rhombohedral Ga7CCl12 (R-3, rhombohedral), pressure: 4 GPa | LDA | V/N 18.3 Å3/atom
cubic PdNi4Zr (F-43m, cubic) | LDA | electronic density of states near the Fermi level (within about 0.2 eV) 1.046 states/eV per atom